Calculated properties

With HSE06, we obtain for SrLaSc2O5F (Cmc21, #36) a calculated min. direct gap of 5.79 eV and a calculated Eg (with SOC) of 5.74 eV.